At the DD-RSH-CAM level, a Si-for-Al substitution (Si(Al)) in cubic ordered In0.25Al0.75As (No. 215) (chemically ordered alloy) (remark: this method missed its lab check) shows a highest stable charge q of 1 e and a lowest stable charge state of -1 e.
At the r²SCAN with HSE06 band edges level, a Ru-for-Ga substitution (Ru(Ga)) in cubic ordered Ga0.25Al0.75P (No. 215) (chemically ordered alloy) shows a highest stable charge q of 1 e.
At the HSE06 level, a W-for-In substitution (W(In)) in cubic ordered In0.25Al0.75P (No. 215) (chemically ordered alloy) (remark: a charge may not be stable) shows a highest stable charge q of 2 e.
According to HSE06, a F interstitial defect (F(i)) in cubic ordered Ga0.75Al0.25P (No. 215) (chemically ordered alloy) (remark: a lower state may be missing; this method missed its lab check) has a highest stable charge q of 1 e and a lowest stable charge state of -1 e.
At the r²SCAN+rVV10 with HSE06 band edges level, an In-for-Sb substitution (In(Sb)) in stibnite diantimony trisulfide (Wyckoff 4c, CN = 5 (S), d_avg = 2.70 Å) (remark: a further charge may be stable) shows a highest stable charge q of 0.00 e and a lowest stable charge state of -2 e.
At the r²SCAN with HSE06 band edges level, interstitial Cl in ScAl7N8 (Cm) (an ordered alloy) (remark: a lower state may be missing; the guest may have taken a host atom's site; a further charge may be stable) shows a highest stable charge q of 3 e.
According to HSE06, a Na-for-Ga substitution (Na(Ga)) in monoclinic ordered Ga0.125Al0.875N (No. 8) (chemically ordered alloy) (remark: a further charge may be stable) has a highest stable charge q of 1 e and a lowest stable charge state of -2 e.